[r2SCAN+rVV10] Cd3O(OH)4 (P-3m1): net magnetization = 0.00 Bohr magnetons per atom